First-principles data

- vacuum-separated Hf0.5Zr0.5O2 (100) slab containing 6 cation planes and constructed from the nonpolar orthorhombic structure (space group Pbcn), indices based on a 4.9 × 5.7 × 5.2 Å unit cell, alternating Hf/Zr layers, 1 NH substituted for O per 30 Å² on each side: HSE06 on r2SCAN+rVV10 geometries (remark: this method missed its lab check; it may have no barrier to the lower form; sensitive to the arrangement of H; only metastable; the k-mesh can miss a band edge) ionization energy from the bulk VBM averaged over both surfaces 7.55 eV
- β-Si3N4 (P63/m), Ir_i center, charge state 0, total spin 1/2, approximate point group C1: HSE06 net unpaired spin on all iridium atoms combined 0.80 electrons, net unpaired spin on all nitrogen atoms combined 0.20 electrons, net unpaired spin on all silicon atoms combined 0.00 electrons
- Ni (Fm-3m), [011] step on the (100) surface, unreconstructed monolayer-high step modeled by a (7 -1 1) vicinal slab with 8.6 Å terraces, at the Ni site having 10 neighbors within a radius of 2.94 Å: PBEsol outward relaxation perpendicular to the vicinal surface relative to the bulk-terminated position 0.07 angstrom, average bond length change relative to bulk -0.1 %, centroid of the occupied d-projected DOS with respect to EF -1.89 eV, local magnetic moment 0.67 Bohr magnetons
- TiSi (Pnma), Sn migration by the interstitial mechanism, axes b < c < a: optB86b-vdW on r2SCAN geometries (remark: not checked against measurements) migration energy along [100] 2.16 eV, migration energy for three-dimensional diffusion 2.85 eV, highest saddle-point energy along the Sn diffusion path relative to bulk Sn 7.73 eV, ΔE (true interstitial − most stable form, on a host atom's site) 2.38 eV, migration barrier for purely interstitial diffusion, without occupying a host lattice site 0.60 eV
- m-HfO2, Nb_Hf–Sr_Hf center, charge -2, spin 1/2, about C1 symmetry, nucleus: O with 1 Nb at 2.04 Å and 2 Hf at 2.06 to 2.12 Å, 2.04 Å from the atom with the most spin: DD-PBE0 on HSE06 geometries isotropic hyperfine parameter a for ¹⁷O 3.08 MHz, axial component of the ¹⁷O hyperfine tensor, (A∥ − A_iso)/2 -3.80 MHz, Voronoi atomic spin population ρ 0.035 electrons
- dissociation of adsorbed SiF2 into adsorbed SiF and F on Si/Ti-terminated C54 TiSi2(131) (a < b < c setting): optB88-vdW//rev-vdW-DF2 (remark: not checked against measurements) ΔE_rxn (species adsorbed separately) -0.37 eV
- NH3-assisted hydrolysis of the Ge–Si bond in the SiGe cluster model GeH(OH)2-SiH3 in aqueous solution, 3 additional explicit water molecules, 1 M etchant, associative mechanism: LC-ωPBE-D3(BJ)/SMD//B3LYP-D4 (remark: this method missed its lab check; in ωB97M-V/SMD it lies below a neighboring minimum, so is no barrier from that side) relative Gibbs energy of TS1 (Ge-O bond forming and H transfer, 25 °C, separated reactants taken as zero) 49.2 kJ mol⁻¹
- silicon (001)-2x1 passivated with hydrogen except at the sites involved, reaction Ga(CH3)2* + H* → GaCH3* + CH4(g) (elimination from an adsorbed fragment; the group's CH3 leaves with the other site's H, and its Ga atom bonds to that site) at the two atoms of one dimer (Si-Ga(CH3)2 and Si-H), 2.36 nm² supercell: HSE06-D3(BJ)//r2SCAN+rVV10 (remark: not checked against measurements) barrier height ΔE‡ 2.01 eV, ΔE‡_rev (adsorbed products → TS) 1.22 eV
- VN/o-HfO2/VN stack in short circuit ((001)-oriented Pca2_1 film, V-terminated (111) electrodes), tFE = 8 cation layers, B1-VN strained to the FE lattice, abrupt monodomain model, P vs. cubic fluorite: RPBE on r2SCAN+rVV10 geometries (remark: the same calculation in r2SCAN+rVV10 missed its lab check; includes any change in the interface's bonding) switching-induced shift of the electron injection barrier (P away from minus toward the electrode) -0.49 eV
- a regular Si-Si bond with added O near the interface of SiO2 on relaxed Si0.25Ge0.75(001), 0.7 Å into the Si0.25Ge0.75 from interface 2: HSE06 (remark: one site in one model; shallow levels aren't counted) defect charge q stable over the whole Si0.25Ge0.75 bandgap 0.00 e
- carbon-depositing step CH3C(O)2CHC(C)O* → CH3C(O)2CHCO* + C* on the (100) face of rhodium: r2SCAN+rVV10//rev-vdW-DF2 (remark: the same calculation in rev-vdW-DF2 missed its lab check) activation barrier relative to the adsorbed reactant 0.90 eV
- clean GaN(10-10), Ta atom (bonded to 5 Cl, and to 2 N of the surface) of intact adsorbed TaCl5, adsorption density 1.01 nm⁻²: HSE06 ΔSCF on r2SCAN+rVV10 geometries (remark: not checked against measurements; partly dissociated, with a bond stretched by over 18%; less sure, as electrons probably drifted into a level that the hole pulls down; less sure for a transition metal in a compound) Ta 4f7/2 core-level shift with respect to Ta bound to 5 Cl atoms in gaseous TaCl5 -2.47 eV
- gas-phase dissociation Pt(CO)3(py) → Pt(CO)2(py) + CO, py: pyridine: ωB97M-V//ωB97X-D3(BJ) (remark: not checked against measurements) bond cleavage energy at 0 K 0.64 eV
- 4H-SiC, Au_i center, 4H polytype, charge 0, spin 1/2, about C1 symmetry, nucleus: C with 4 Si at 1.79 to 1.90 Å, 1.79 Å from the atom with the most spin: PBEsol on HSE06 geometries (remark: this charge is never the stable one) ¹³C isotropic hyperfine parameter a_iso 25.5 MHz, b(¹³C) (where A∥ = a + 2b) 4.44 MHz, Voronoi atomic spin population ρ 0.046 electrons
- amorphous phase of Ru72Mo18N10, structure obtained by quenching the liquid: r2SCAN on PBEsol geometries (remark: a learned potential made the glass) density of states at the Fermi level 0.80 states/(eV atom)
- reaction HCOOH* → CHOH* + O* on Mo(110) with 1.1 toluene per nm² preadsorbed, surface cell area 1.75 nm²: RPBE//rev-vdW-DF2 (remark: any barrier to entering the layer is left out) transition-state energy referenced to the vapour-phase reactant -0.09 eV
- rutile SnO2 (P42/mnm), F on O's site next to Ga on Sn's site, charge +1, spin 1/2, about Cs symmetry: DD-PBE0 on HSE06 geometries net unpaired spin on all fluorine atoms combined 0.00 electrons, net unpaired spin on all gallium atoms combined -0.01 electrons, net unpaired spin on all oxygen atoms combined 1.02 electrons, net unpaired spin on all tin atoms combined -0.01 electrons
- shorted capacitor of polar (Pca21) Hf0.5Zr0.5O2 (001) on Ti-ended TiN(111) and under Au(111), 8 cation planes thick, ordered alloy, rock-salt TiN and fcc Au strained to fit the film, abrupt single-domain model, polarization counted from cubic fluorite, polarized toward the top interface: r2SCAN+rVV10 (remark: not checked against measurements; an electrode reconstructed) normalized out-of-plane polarization P/P_bulk in the middle of the film 136 %
- Ge(111), with one H on each top Ge atom, etch step (*Ge)SiH(OH)2 + HF(g) → *GeH + SiHF(OH)2(g) (HF breaking the last Si-Ge back bond), 1.25 nm² cell: RPBE//r2SCAN+rVV10 (remark: r2SCAN+rVV10 missed its lab check on barriers) intrinsic activation barrier (referenced to the adsorbed reactants) 1.37 eV, relative TS energy (separated reactants = 0) 1.16 eV, ΔE‡_rev (adsorbed products → TS) 2.43 eV
- the reaction HCOOH* → CHOH* + O* on Ru(10-15) precovered with 8.9 CO per nm², 1.35 nm² cell: harmonic transition-state theory on RPBE//rev-vdW-DF2 (remark: the layer rearranges into a higher form than its reference, and a lower one may exist; the barrier may be too high, as the path starts above the reactants' lowest state; the search may have missed a lower arrangement of the layer) log10 kb (s⁻¹ per site, unit coverages) at 300 °C 4.5
- the reaction Al(CH3)2Cl* → Al(CH3)Cl* + CH3* on Al-terminated RuAl(100) precovered with 13.0 F per nm², 1.07 nm² cell: harmonic transition-state theory on r2SCAN+rVV10//rev-vdW-DF2 (remark: the same calculation in rev-vdW-DF2 missed its lab check on clean surfaces' barriers; the surface itself rearranges; the layer rearranges into a higher form than its reference, and a lower one may exist; an adsorbed state may be short-lived; the barrier may be too high, as the path starts above the reactants' lowest state; may be too fast, as any rise to the separated fragments isn't counted) log10 kf(200 °C) in s⁻¹ 2.1, log10 kf(300 °C) in s⁻¹ 3.8, log10 kf(400 °C) in s⁻¹ 5.0
- Mn(CF3)(CO)4⁻ + CO⁺ ion-pair channel of gas-phase Mn(CF3)(CO)5 under electron impact: B2GP-PLYP-D3(BJ)//ωB97X-D3(BJ) (remark: not checked against measurements) thermodynamic threshold (T = 0 K) 12.75 eV
- Cu-decorated Σ3 (112)[1-10] coherent twin boundary of bcc W, on W sites, solute coverage 2.71 atoms/nm²: PBEsol + SOC + Landauer transport (remark: the same calculation in r2SCAN missed its lab check on pure metals' clean boundaries; may not be converged) solute contribution to the specific grain boundary resistance 0.24 fΩ m², areal resistance 1.43 fΩ m², average reflection probability R 52.8 %, Landauer G/A 0.3687 ×10¹⁵ S/m²
- reaction in which H2O2 in water oxidizes the silicon–germanium bond of the SiGe model cluster Si(GeH3)(OH)F-GeH3, 3 additional explicit water molecules, 1 M etchant, stepwise oxidation: ωB97M-V/C-PCM//B3LYP-D4 (remark: this method missed its lab check; ωB97M-V's barriers for Ge and SiGe are far above those from measured etch rates) free energy of activation ΔG_act (25 °C, max. rise from reactants or any prior minimum) 84.0 kJ mol⁻¹, log₁₀(k_TST/s⁻¹) per bond (25 °C, [etchant] = 1 M) -1.9